Q: What does transition-state theory on optB88-vdW//r²SCAN+rVV10 give for the reaction O-H* + MoO2Br2 → O-MoO2Br* + HBr at a full inhibitor layer of (dimethylamino)trimethylsilane (bound by SiMe3(NMe2) + H* → SiC3H9* + C2H7N; 2.8 per nm²) on amorphous SiO2 with 4.1 OH per nm² (1.45 nm² cell, gas at 10 Pa) (remark: not checked against measurements; one patch of a glass that a learned potential made; the slab has a lower form; with estimated vibrations)?
A: The Arrhenius activation energy E$_a$ with the adsorbed state as initial state, T = 400 °C is 1.29 eV, the log10 of the surface reaction rate constant relative to the adsorbed state, k in s⁻¹, T = 400 °C is 2.3, the lg(k$_{rev}$/s⁻¹), T = 400 °C is 5.9, the log10 of the desorption rate constant of the gaseous product in s⁻¹ at 400 °C is 13.1 and the log10 of the reactive sticking probability at 400 °C is -11.4.

Q: What does transition-state theory on optB88-vdW//r²SCAN+rVV10 give for the reaction N-H* + HfCpCl3 → N-Hf(C5H5)Cl2* + HCl (HfCpCl3 = trichloro(cyclopentadienyl)hafnium) at a full inhibitor layer of acetylacetone (enol) (bound by Hacac + NH2* → C5H7O2* + NH3; 3.4 per nm²), less one molecule per cell, on a-Si$_3$N$_4$ with 4.3 NH$_2$/nm² and 4.3 NH/nm² (lateral cell area 1.16 nm², under 10 Pa of gas) (remark: not checked against measurements; from a constrained structure, not a true saddle; its edge-sharing tetrahedra may be unusually reactive; one patch of a glass that a learned potential made; the slab has a lower form; with estimated vibrations)?
A: The Arrhenius activation energy E$_a$ with the adsorbed state as initial state, T = 250 °C is 2.23 eV, the log10 of the surface reaction rate constant relative to the adsorbed state, k in s⁻¹, T = 250 °C is -8.4 and the log10 of the reactive sticking probability at 250 °C is -18.4.

Q: What does transition-state theory on r²SCAN+rVV10 give for the reaction MoCp2H2 → MoH(C5H5)2* + H* (MoCp2H2 = bis(cyclopentadienyl)dihydridomolybdenum) at a full inhibitor layer of aniline (bound by aniline → C6H6N* + ½ H2; 2.0 per nm²), less one molecule per cell, on clean W(110) (lateral cell area 1.48 nm², under 10 Pa of gas) (remark: not checked against measurements; an unconfirmed saddle; with estimated vibrations)?
A: The Arrhenius activation energy E$_a$ with the adsorbed state as initial state, T = 250 °C is 0.13 eV, the log10 of the attempt frequency for reaction from the adsorbed state in s⁻¹ at 250 °C is 13.1, the log10 of the surface reaction rate constant relative to the adsorbed state, k in s⁻¹, T = 250 °C is 11.9, the lg(k$_{rev}$/s⁻¹), T = 250 °C is 12.1 and the log10 of the reactive sticking probability at 250 °C is 0.0.

Q: What does transition-state theory on rev-vdW-DF2//r²SCAN+rVV10 give for the reaction [C4H7O]* + Mo(PhEt)2 → [C4H7O]Mo(PhEt)* + PhEt (Mo(PhEt)2 = bis(ethylbenzene)molybdenum) at a full inhibitor layer of butanal (bound by butanal → C4H7O* + ½ H2; 5.6 per nm²), less one molecule per cell, on pristine (100) surface of TiN (lateral cell area 1.78 nm², under 10 Pa of gas) (remark: not checked against measurements; from a constrained structure, not a true saddle; the true top may be higher; with estimated vibrations)?
A: The Arrhenius activation energy E$_a$ with the adsorbed state as initial state, T = 250 °C is 1.45 eV, the log10 of the surface reaction rate constant relative to the adsorbed state, k in s⁻¹, T = 250 °C is -1.1 and the log10 of the reactive sticking probability at 250 °C is -16.1.